According to PBEsol on HSE06 geometries, a complex of sulfur at a substitutional site and germanium at a substitutional site (S_{C}–Ge_{C}) in cubic C (Fd-3m) (charge -1, spin 1/2, about Cs symmetry, nucleus: C with 4 C at 1.50 to 1.58 Å, 1.5 Å from the atom with the most spin) has an isotropic ¹³C hyperfine coupling a of 58.7 MHz, an axial ¹³C hyperfine coupling b (A∥ = a + 2b) of 0.94 MHz and a net spin on the atom (in its Voronoi cell) of 0.011 electrons. At the DD-PBE0 on HSE06 geometries level, a complex of fluorine at an interstitial site and a magnesium-on-silicon substitution (F_{i}–Mg_{Si}) in 4H-SiC (4H polytype, charge 0, spin 1/2, on the quasi-cubic site of Si, about Cs symmetry, nucleus: C with 3 Si at 1.85 to 1.86 Å and 1 Mg at 2.19 Å, with the most spin) shows an isotropic ¹³C hyperfine coupling a of 49.6 MHz, an axial ¹³C hyperfine coupling b (A∥ = a + 2b) of 54.4 MHz and a net spin on the atom (in its Voronoi cell) of 0.567 electrons. At the DD-PBE0 on HSE06 geometries level, a complex of a silicon-on-aluminum substitution and a carbon-on-oxygen substitution (Si_{Al}–C_{O}) in corundum (Al2O3) (charge +2, spin 1/2, about C1 symmetry, nucleus: C with 1 O at 1.53 Å, 1 Si at 1.87 Å and 2 Al at 2.07 to 2.09 Å, part of the defect and with the most spin) shows an isotropic ¹³C hyperfine coupling a of 76.8 MHz, an axial ¹³C hyperfine coupling b (A∥ = a + 2b) of 72.0 MHz and a net spin on the atom (in its Voronoi cell) of 0.700 electrons. According to PBEsol on HSE06 geometries, C on O's site next to Ta on Zr's site in monoclinic ZrO2 (P21/c) (charge 0, spin 1/2, on the O site with 4 Zr at a mean 2.21 Å, about C1 symmetry, nucleus: C with 1 Ta at 2.04 Å and 3 Zr at 2.25 to 2.35 Å, part of the defect and with the most spin) (remark: this charge is never the stable one) has an isotropic ¹³C hyperfine coupling a of 31.9 MHz, an axial ¹³C hyperfine coupling b (A∥ = a + 2b) of 51.7 MHz and a net spin on the atom (in its Voronoi cell) of 0.628 electrons. At the r2SCAN on HSE06 geometries level, a complex of a titanium-on-hafnium substitution and a carbon-on-oxygen substitution (Ti_{Hf}–C_{O}) in ZrHfO4 (Pc) (polar orthorhombic phase, Hf and Zr in alternate (001) planes, charge -1, spin 1/2, on the O site with 2 Hf and 1 Zr at a mean 2.11 Å, about C1 symmetry, nucleus: C with 1 Ti at 1.90 Å, 1 Hf at 2.25 Å and 1 Zr at 2.27 Å, part of the defect and with the most spin) (remark: this charge is never the stable one; in a test radical the isotropic part was over 25% off the all-electron value) shows an isotropic ¹³C hyperfine coupling a of 86.0 MHz and an axial ¹³C hyperfine coupling b (A∥ = a + 2b) of 54.0 MHz.